Computed values

With HSE06, we obtain for NaTmS2O8(010) surface (space group P2_1/m, #11) (10.3 Å film) a largest spin moment on one atom of 1.977 μB.
Calculations on Hf5NbRu4(101) surface (space group P4/mmm, #123) (12.6 Å film) with PBEsol yield a density of states within about 0.2 eV of the Fermi level of 0.602 states/eV per atom.
Calculations on ordered CuInS1.5Te0.5 (space group C2, #5) with AK13 (remark: doubtful) yield a mean electronic relative permittivity of 8.111 and a long-wavelength refractive index (mean over directions) of 2.848.
Calculations on Fe2CoNi4 (space group I4/mmm, #139) with r2SCAN yield a density of states within about 0.2 eV of the Fermi level of 0.931 states/eV per atom, a spin polarisation near the Fermi level of -69.07 % and a largest spin moment on one atom of 2.895 μB.
Calculations on a freestanding sheet of Bi3Sb3S2Te7 (space group P1, #1) (1 layer) with rVV10 yield a hole mass (harmonic mean over directions) of 0.433 m_e.
Calculations on substitutional Zr on the Nb site (ZrNb) in HfNb2Mo3 (space group P4/mmm, #123) (1 in 8) with r2SCAN+SOC (remark: doubtful: it includes the strain energy of another functional's geometry) yield a substitution energy of 0.6 eV.
With HSE06, we obtain for substitutional Pb on the In site (PbIn) (6-fold site) in NiIn3 (space group P4_2/mnm, #136) (1 in 24) a substitution energy of 0.6 eV.
Calculations on Cu4CoSn2S7 (space group C2, #5) with HSE06 (remark: not the ground state) yield a formation energy of -0.5 eV/atom.
With rVV10, we obtain for Mo3S4Te2 (space group Cm, #8) (remark: doubtful) an electron effective mass of 0.70 m_e.
Calculations on Mo3Co3Al2 (space group R32, #155) with BEEF-vdW yield a density of states within about 0.4 eV of the Fermi level of 0.915 states/eV per atom.
Calculations on the neutral Cl vacancy (VCl) in CsRbHOCl (space group Cm, #8) (30-atom cell) with N12 (remark: doubtful) yield a net spin moment of the cell of 0.082 μB and a largest spin moment on one atom of 0.002 μB.
Calculations on V11Pt(001) surface (space group Immm, #71) (12.4 Å film) with HSE06 yield a density of states within about 0.2 eV of the Fermi level of 0.807 states/eV per atom.
With optB88-vdW, we obtain for the neutral Pd vacancy (VPd) (site 4 of 5) in NbPd14Zn (space group P4/mmm, #123) (32-atom cell, from the pure elements) (remark: doubtful: it includes the strain energy of another functional's geometry) a formation energy of 1.0 eV.
Calculations on La5As4S(110) surface (space group I4/mmm, #139) (6.1 Å film) with TM yield a work function of 2.8 eV.
Calculations on substitutional Mg on the Sc site (MgSc) in Cs2ScCl5 (space group P4/mmm, #123) (1 in 4) with TM (remark: doubtful: the moment doesn't fit the electron count, so bands are partly filled on this k-mesh) yield a computed widest gap near the Fermi level of 3.708 eV and a computed gap between filled and empty levels of 0.000 eV.
With r2SCAN, we obtain for TiRuO3(001) surface (space group P2_1/m, #11) (13.4 Å film) an ionization potential of 5.5 eV.
With r2SCAN+D3(BJ), we obtain for ordered NbMo0.5W0.5S3Se (space group P1, #1) a volume of 19 Å³/atom.
Calculations on Cs4KCuBi2 (space group R-3m, #166) with r2SCAN yield a hole mass (harmonic mean over directions) of 1.075 m_e and an energy of mixing from Cs5CuBi2 and K5CuBi2 in the R-3m structure of 34.77 meV/atom.
Calculations on substitutional Co on the Cu site (CoCu) in AuCuSi (space group F-43m, #216) (1 in 8) with r2SCAN+rVV10 yield a density of states within about 0.4 eV of the Fermi level of 0.377 states/eV per atom.
Calculations on MgS (space group P4_2/mnm, #136) with DD-r2SCANH yield a computed band gap of 5.6 eV.
With PBEsol, we obtain for Pt3Al2(0001) surface (space group P6_3/mmc, #194) (13.0 Å film) a density of states within about 0.2 eV of the Fermi level of 0.349 states/eV per atom.
With GAM, we obtain for U2Co2Al(100) surface (space group P4/mbm, #127) (14.0 Å film) (remark: doubtful: it includes the strain energy of another functional's geometry) a surface energy of 1.9 J/m2.
Calculations on neutral antisite Si on the Ni sublattice (SiNi) in Mg2Ni3Si Laves phase (24-atom cell) with rev-vdW-DF2 yield a density of states within about 0.4 eV of the Fermi level of 0.448 states/eV per atom.
With r2SCAN, we obtain for substitutional In on the Li site (InLi) in LiLa2FeO6 (space group R-3, #148) (1 in 4) (remark: not the ground state) a lattice constant a of 5.530 Å, a lattice constant c of 13.23 Å, a mean distance from the doped site to its 6 nearest neighbours of 2.097 Å and a change in volume per atom of 4.178 %.
With PET-OMAD-S (machine-learned potential), we obtain for the (11-20) surface of InAl3P3Sb (space group R3m) (6.1 Å film) a surface energy of 0.8 J/m2.
Calculations on Sc2Nb3Ge3 (space group Amm2, #38) with HSE06 yield a density of states within about 0.4 eV of the Fermi level of 0.390 states/eV per atom.
Calculations on the (10-10) surface of IrCo (space group P-3m1) (9.2 Å film) with TM yield a work function of 5.2 eV.
With r2SCAN, we obtain for Sc3Ir2In3(10-10) surface (space group P-62m, #189) (19.2 Å film) a mean distance to the nearest neighbour of 2.765 Å, a distance between the film's outermost nuclei of 18.03 Å and a shortest distance between two atoms of 2.568 Å.
Calculations on PtTe(10-10) surface (space group P6_3/mmc, #194) (7.3 Å film) with r2SCAN yield a mean distance to the nearest neighbour of 2.760 Å, a distance between the film's outermost nuclei of 5.899 Å and a shortest distance between two atoms of 2.749 Å.
With r2SCAN, we obtain for Ti2TaRu6Al3 (space group P-3m1, #164) a volume of 14 Å³/atom.
Calculations on a freestanding sheet of MnGeS4 (space group C2/m, #12) (1 layer) with HSE06 (remark: doubtful) yield a computed band gap of 0.4 eV.
With HSE06, we obtain for a (100) slab of AuCu2In4 (about 11 Å thick (on the ordered crystal's own axes), with Sn for the outermost In) (remark: doubtful) a work function of 4.4 eV.